Simulation summary

crystal & symmetry & case & functional & remark & relative energy vs. the run started from ferromagnetic order [meV per Fe atom] \\
\hline
D019 Fe3Sn & P63/mmc & spins alternating (0001) planes & revPBE & doubtful: it includes the strain energy of another functional's geometry & 181.1 \\
L10 PdFe & P4/mmm & spins alternating (110) planes & DFT-PBE & doubtful: it includes the strain energy of another functional's geometry & 302.1 \\
hexagonal LaFe$_3$Si$_2$ & P6/mmm & spins alternating (0001) planes & DFT-r2SCAN & doubtful: it includes the strain energy of another functional's geometry & -115.9 \\
rhombohedral ScBiFe$_2$O$_6$ & R3 & no spin & LAK & doubtful: it includes the strain energy of another functional's geometry & 910.7 \\
B35 FeGe & - & no spin & DFT-PBE & - & 235.1 \\
eta carbide (Fe$_2$C) & - & spins alternating (001) planes & MS2 & doubtful: it includes the strain energy of another functional's geometry & 79.10 \\
ScFeGe & P-62m & no spin & DFT (LDA) & doubtful: it includes the strain energy of another functional's geometry & -82.98 \\
hexagonal Fe$_6$GaAs & P$\bar{6}$m2 & spins alternating (0001) planes & DFT-PBEsol & doubtful: it includes the strain energy of another functional's geometry & 107.5 \\
rhombohedral NaFeO$_2$ & R$\bar{3}$m & no spin & rSCAN & doubtful: it includes the strain energy of another functional's geometry & 200.9 \\
RbZrFeAs2 & I-4m2 & spins alternating (001) planes & DFT (LDA) & doubtful: it includes the strain energy of another functional's geometry & -10.48 \\
cubic BaPbFeBiO$_6$ & F$\bar{4}$3m & spins alternating (001) planes & DFT-PBE & doubtful: it includes the strain energy of another functional's geometry & -36.91 \\
D03 Fe$_3$Ga & Fm$\bar{3}$m & no spin & vdW-DF-cx & doubtful: it includes the strain energy of another functional's geometry & 323.9 \\
tetragonal LiFePO$_4$ & I$\bar{4}$ & no spin & DFT-r2SCAN & - & 3249 \\
rhombohedral FeB$_2$N$_3$ & R32 & spins alternating (10-10) planes & DFT (LDA) & doubtful: it includes the strain energy of another functional's geometry & -48.83 \\
γ′-Fe$_4$C & - & no spin & DFT-r2SCAN & doubtful: it includes the strain energy of another functional's geometry & 846.2 \\
Ba2FeNbO6 & Amm2 & no spin & DFT-r2SCAN & doubtful: it includes the strain energy of another functional's geometry & 1660 \\
hexagonal ScFe$_6$Ge$_6$ & P6/mmm & no spin & DFT-PBEsol & doubtful: it includes the strain energy of another functional's geometry & 144.4 \\
tetragonal RbFe$_2$Bi$_2$ & I4/mmm & spins alternating (100) planes & DFT-r2SCAN & doubtful: it includes the strain energy of another functional's geometry & 142.0 \\
antiperovskite Fe$_3$GaC & - & no spin & WC & doubtful: it includes the strain energy of another functional's geometry & 73.07 \\
monoclinic FeNbTe$_3$ & P2$_1$/m & spins alternating (010) planes & vdW-DF-cx & doubtful: it includes the strain energy of another functional's geometry & 71.58 \\
cubic Sr$_2$HfFeO$_6$ & Fm$\bar{3}$m & no spin & revPBE & - & 599.0 \\
tetragonal FeYAsS & P4/nmm & spins alternating (001) planes & PW91 & doubtful: it includes the strain energy of another functional's geometry & 2.20 \\
cubic HfFe$_2$ & Fd$\bar{3}$m & no spin & DFT-PBE & doubtful: it includes the strain energy of another functional's geometry & 181.8 \\
tetragonal Sr$_2$FeO$_3$Cl & P4/nmm & no spin & DFT-r2SCAN & doubtful: it includes the strain energy of another functional's geometry & 1676 \\
hexagonal Fe$_6$GaSb & P$\bar{6}$m2 & no spin & DFT-r2SCAN & doubtful: it includes the strain energy of another functional's geometry & 940.5 \\
CuAl2-type FeSn$_2$ & - & no spin & WC & doubtful: it includes the strain energy of another functional's geometry & 183.0 \\
Fe3Se4 & C2/m & no spin & r2SCAN+rVV10 & doubtful: it includes the strain energy of another functional's geometry & 196.4 \\
hexagonal Fe$_2$P & P$\bar{6}$2m & no spin & vdW-DF-C09 & doubtful: it includes the strain energy of another functional's geometry & 77.41 \\
ZrFe6Ge6 & P6/mmm & spins alternating (0001) planes & DFT (LDA) & doubtful: it includes the strain energy of another functional's geometry & -37.45 \\
hexagonal YTaFe$_4$ & P$\bar{6}$m2 & no spin & DFT-r2SCAN & doubtful: it includes the strain energy of another functional's geometry & 587.0 \\
FeB & Pnma & no spin & DFT-PBE & doubtful: it includes the strain energy of another functional's geometry & 147.7 \\
α-FeSO$_4$ & - & spins alternating (001) planes & revPBE & doubtful: it includes the strain energy of another functional's geometry & -10.06 \\